Within r2SCAN meta-GGA, 31.5In2O3–26Ga2O3–42.5ZnO glass (mol%) (remark: a learned potential made the glass) is found to have a static dielectric constant of 12.3.

Within r2SCAN+rVV10, 65.1La2O3–18.3Al2O3–16.5SiO2 glass (mol%) (remark: a learned potential made the glass) is found to have a density of 5.535 g/cm³, a Young's modulus of 89.1 GPa, a mean coordination of the cations of 5.97, a mean bond length of 2.329 Å and a formation energy of -3.58 eV/atom.

47.7In2O3–32.4Ga2O3–19.8ZnO glass (mol%) was studied in r2SCAN meta-GGA (remark: a learned potential made the glass), where its static dielectric constant equals 14.7.

Within r2SCAN+rVV10, amorphous Si51Al37Zr12 oxide (remark: a learned potential made the glass) is found to have a density of 2.948 g/cm³, a Young's modulus of 89.8 GPa, a mean coordination of the cations of 4.36, a mean bond length of 1.764 Å and a formation energy of -3.10 eV/atom.

Within r2SCAN with HSE06's shift, amorphous In70Ga13Sn12W5 oxide (remark: a learned potential made the glass) is found to have a calculated Tauc gap of 2.57 eV and a refractive index at 633 nm of 2.087.

C54Si36H10 glass (2.649 g/cc) was studied in r2SCAN meta-GGA (remark: a learned potential made the glass), where its static dielectric constant equals 11.0.

Within r2SCAN meta-GGA, 67.4SnO2–12.8Ga2O3–16.3HfO2–3.5In2O3 glass (mol%) (remark: a learned potential made the glass) is found to have a static dielectric constant of 16.0.

Within r2SCAN meta-GGA, amorphous Hf62Mg23Zr15 oxide (remark: a learned potential made the glass) is found to have a static dielectric constant of 18.9.

Ge33Se34Te33 glass was studied in r2SCAN with HSE06's shift (remark: a learned potential made the glass; this method failed a lab check: Tauc gap, between like materials), where its calculated Tauc gap equals 0.848 eV.

Within r2SCAN with HSE06's shift, Hf0.48Zr0.31Al0.21O1.703N0.128 glass (remark: a learned potential made the glass) is found to have a calculated Tauc gap of 4.30 eV and a refractive index at 633 nm of 2.128.

Si0.55Ba0.4Mg0.05O0.743N0.538 glass was studied in r2SCAN meta-GGA (remark: a learned potential made the glass), where its static dielectric constant equals 12.1.

Within r2SCAN+rVV10, Sn5Se95 glass (remark: a learned potential made the glass) is found to have a density of 4.280 g/cm³, a Young's modulus of 12.4 GPa, a mean coordination of 2.12, a mean bond length of 2.401 Å and a formation energy of 0.0446 eV/atom.

97.4SiO2–2.6Y2O3 glass (mol%) was studied in r2SCAN meta-GGA (remark: a learned potential made the glass), where its static dielectric constant equals 4.43.

Within r2SCAN with HSE06's shift, Ge22Sb6Se72 glass (remark: a learned potential made the glass) is found to have a refractive index at 1550 nm of 2.559.

Ge24Sb10Ga8Se58 glass was studied in HSE06 hybrid DFT (remark: a learned potential made the glass), where its calculated gap without tail states equals 1.99 eV.

Within r2SCAN meta-GGA, glassy Fe76B16Ta8 (remark: a learned potential made the glass) is found to have a density of 8.611 g/cm³, a mean coordination of 12.3, a mean bond length of 2.533 Å and a formation energy of 0.0549 eV/atom.

Within r2SCAN meta-GGA, 83In2O3–5.7Al2O3–11.3SiO2 glass (mol%) (remark: a learned potential made the glass) is found to have a static dielectric constant of 14.4.

Within r2SCAN meta-GGA, 38.9Al2O3–61.1HfO2 glass (mol%) (remark: a learned potential made the glass) is found to have a static dielectric constant of 14.5.

Within r2SCAN meta-GGA, amorphous Si65Ba23Na12 oxide (remark: a learned potential made the glass) is found to have a static dielectric constant of 7.41.

Within r2SCAN+rVV10, 55Ga2O3–45In2O3 glass (mol%) (remark: a learned potential made the glass) is found to have a density of 6.044 g/cm³, a Young's modulus of 107 GPa, a mean coordination of the cations of 5.06, a mean bond length of 2.023 Å and a formation energy of -1.90 eV/atom.

Within r2SCAN meta-GGA, glassy Ni43Fe30B20Ga7 (remark: a learned potential made the glass) is found to have a density of 7.924 g/cm³, a mean coordination of 12.0, a mean bond length of 2.430 Å and a formation energy of -0.0718 eV/atom.

Within r2SCAN+rVV10, Ge33As14Te53 glass (remark: a learned potential made the glass) is found to have a density of 5.388 g/cm³, a Young's modulus of 25.7 GPa, a mean coordination of 2.82, a mean bond length of 2.651 Å and a formation energy of 0.0649 eV/atom.

Within r2SCAN meta-GGA, amorphous Zr52Nb33La15 oxide (remark: a learned potential made the glass) is found to have a static dielectric constant of 23.3.

Within r2SCAN+rVV10, 56.1Al2O3–30.8Y2O3–13.1SiO2 glass (mol%) (remark: a learned potential made the glass) is found to have a density of 3.850 g/cm³, a Young's modulus of 128 GPa, a mean coordination of the cations of 5.12, a mean bond length of 1.997 Å and a formation energy of -3.43 eV/atom.

amorphous Ge35Se65 was studied in r2SCAN with HSE06's shift (remark: a learned potential made the glass), where its refractive index at 1550 nm equals 2.540.

amorphous Ge18In16Te66 was studied in r2SCAN+rVV10 (remark: a learned potential made the glass), where its density equals 5.639 g/cm³, its Young's modulus equals 24.9 GPa, its mean coordination equals 3.00, its mean bond length equals 2.792 Å and its formation energy equals -0.0900 eV/atom.

Within r2SCAN with HSE06's shift, As23Ge14S40Se23 glass (remark: a learned potential made the glass) is found to have a refractive index at 1550 nm of 2.333.

Within r2SCAN+rVV10, 50.9ZnO–21.2In2O3–27.9SnO2 glass (mol%) (remark: a learned potential made the glass) is found to have a density of 6.390 g/cm³, a Young's modulus of 107 GPa, a mean coordination of the cations of 5.14, a mean bond length of 2.080 Å and a formation energy of -1.69 eV/atom.

74.2SiO2–18.9Ta2O5–6.9La2O3 glass (mol%) was studied in a learned potential, where its density equals 4.176 g/cm³, its number density equals 65.07 atoms/nm³ and its mean coordination of the cations equals 4.73.

Within r2SCAN+rVV10, amorphous In43Ga31Zn26 oxide (remark: a learned potential made the glass) is found to have a density of 6.088 g/cm³, a Young's modulus of 102 GPa, a mean coordination of the cations of 4.96, a mean bond length of 2.043 Å and a formation energy of -1.79 eV/atom.

51Al2O3–49Sc2O3 glass (mol%) was studied in r2SCAN+rVV10 (remark: a learned potential made the glass), where its density equals 3.510 g/cm³, its Young's modulus equals 137 GPa, its mean coordination of the cations equals 5.18, its mean bond length equals 1.972 Å and its formation energy equals -3.51 eV/atom.

Within r2SCAN with HSE06's shift, amorphous Si66Al34 oxynitride with 11% N (remark: a learned potential made the glass) is found to have a calculated Tauc gap of 5.92 eV and a refractive index at 633 nm of 1.587.